DFT results

crystal, case, method, remark, log10 of the uptake rate on H-terminated Si over that on SiO2 (150 °C), log10 of the uptake rate on H-terminated Si over that on SiO2 (250 °C), log10 of the uptake rate on H-terminated Si over that on SiO2 (350 °C)
Si(100)-(2×1):H with one H per dimer atom versus amorphous SiO₂ with 4.1 OH nm⁻², "initial uptake of SiH3(NSi2H6) with no inhibitor, P_prec = 10 Pa", transition-state theory on optB88-vdW//r2SCAN+rVV10 (no better than guessing on published processes), "r2SCAN+rVV10 missed its lab check on sticking probabilities; first steps on ideal surfaces, not a film's selectivity; one patch of a glass that a learned potential made; the slab has a lower form; this approach missed its lab check on selectivity", -17.0, -13.5, -11.1